Calculated properties

- orthorhombic MgGeN₂ (Pna2₁, no. 33): strained cells' stresses (r2SCAN+rVV10) P-wave modulus (AMSET input) 292 GPa
- Cr2Mn3Ga (P4/mmm): r2SCAN theoretical VBM–CBM gap 0.0 eV